According to rVV10, a neutral Pd-on-S antisite in PdV2S2Se4 (C2/m) (27-atom cell, from the pure elements) has a ΔEf of 1.63 eV.
At the SevenNet-0 (machine-learned potential) level, a neutral vacancy on the Zn sublattice (V_{Zn}) (site 1 of 5) in Cd₂Zn₅S₅Se₂ (R3m, #160) (42-atom cell, from the pure elements) shows a ΔEf of 3.39 eV.
According to r2SCAN meta-GGA, a neutral Pt-on-Sc antisite defect (Pt_{Sc}) in intermetallic ScPtPdNi (Pmmm, #47) (32-atom cell, from the pure elements) has a ΔEf of 3.42 eV.
According to r2SCAN meta-GGA, a neutral native Sr interstitial (Srᵢ) in strontium gold nitride Sr₆AuN (C2/m, #12) (32-atom cell, from the pure elements) has a ΔEf of 1.67 eV.
At the PET-OMat-S (machine-learned potential) level, a neutral vacancy on the Au sublattice (V_{Au}) (6-fold site) in intermetallic La₃Au₈In₃ (C2/m, #12) (28-atom cell, from the pure elements) shows a ΔEf of 0.87 eV.
At the SevenNet-l3i5 (machine-learned potential) level, a neutral interstitial Xe atom (Xeᵢ) in Li₁₀N₃Br (P6̄m2, #187) (28-atom cell, from the pure elements) shows a ΔEf of 2.86 eV.
At the GGA-PBEsol level, a neutral vacancy on the Ru sublattice (V_{Ru}) in intermetallic TaRuCoZn (F4̄3m, #216) (32-atom cell, from the pure elements) shows a ΔEf of 1.71 eV.
At the PET-OMat-S (machine-learned potential) level, a neutral vacancy on the Sn sublattice (V_{Sn}) in tin germanide SnGe₃ (Cmcm, #63) (32-atom cell, Ge-rich) shows a ΔEf of 2.41 eV.